DFT results

Q: What does PET-MAD-S 1.6 (machine-learned potential) give for the (001) surface of Pt3Ag2 (space group C2/m) (9.0 Å film)?
A: The surface energy is 1.34 J/m².

Q: What does r2SCAN give for Li11Mg (space group P-6m2)?
A: The density of states within about 0.4 eV of the Fermi level is 0.404 states/eV per atom.